Simulation summary

| formula | space group | theory | bulk modulus [GPa] |
|---|---|---|---|
| Sr₂Ta₂O₇ (strontium pyrotantalate) | #63 | r²SCAN+rVV10 | 141 |
| Hg₂NiS | #160 | r²SCAN | 45 |
| ordered RhCd₀.₁₂₅Zn₀.₈₇₅Sb | #166 | r²SCAN+rVV10 | 102 |
| CuCaSrO₂I₂ | #63 | r²SCAN+U+rVV10 | 38 |
| AlNi₅Co₂ | #123 | r²SCAN | 207 |
| HfSc₄N₅ | #139 | r²SCAN | 227 |
| Y₂Ca₃GeS₄ | #8 | r²SCAN | 65 |
| ZrInCuSe₂S | #63 | r²SCAN+rVV10 | 45 |
| CdLu₂Se₄ | #74 | r²SCAN+rVV10 | 56 |
| Cu16Hg8Si7PoTe32 | P-42m | r²SCAN | 52 |
| PaB₂C | #65 | r²SCAN | 214 |
| Si₅As₃H | #164 | r²SCAN | 26 |